An In atom (bonded to 6 O at 2.16 to 2.38 Å) in amorphous ternary oxide containing indium and zinc in a mole ratio of 1 to 1 (quenched structure 3, no defects) was studied in LAK on r²SCAN geometries (remark: such values missed their lab check, which had only other elements; a learned potential made the glass), where its C_Q(¹¹⁵In) equals -144 MHz. Within r²SCAN with semicore states, an In atom (bonded to 6 O at 2.10 to 2.52 Å) in amorphous InGaZnO4 (cooled at 270 K/ps) (defect-free, quenched sample 5) (remark: such values missed their lab check, which had only other elements; a learned potential made the glass) is found to have a C_Q(¹¹⁵In) of 226 MHz. Within DFT-r2SCAN, an In atom (bonded to 6 O; to 5 O without the defect; 2.47 Å from the defect) at interstitial H (charge -1; as a hydroxyl; nearest metals Zn at 2.4 Å, In at 2.5 Å, Zn at 2.6 Å, In at 2.6 Å and Zn at 2.8 Å) in amorphous ternary oxide containing indium and zinc in a mole ratio of 1 to 3 (remark: such values missed their lab check, which had only other elements; a learned potential made the glass; metals trap two of the electrons, and in HSE06 such forms are almost never as stable as charge +1; includes a lasting rearrangement of the glass) is found to have a C_Q(¹¹⁵In) of 132 MHz and an EFG asymmetry parameter η of 0.60. An In atom (bonded to 6 O; 3.50 Å from the defect) at interstitial H (charge -1; as a hydroxyl; nearest metals Ga at 2.3 Å, Zn at 2.5 Å, Zn at 2.5 Å, Zn at 2.5 Å and Ga at 2.6 Å) in amorphous InGaZnO_x (In/Ga/Zn molar ratio 4/2/3) was studied in HSE06 on r²SCAN geometries (remark: such values missed their lab check, which had only other elements; a learned potential made the glass; it may ionize in a larger cell; metals trap two of the electrons, and in HSE06 such forms are almost never as stable as charge +1), where its C_Q(¹¹⁵In) equals -231 MHz.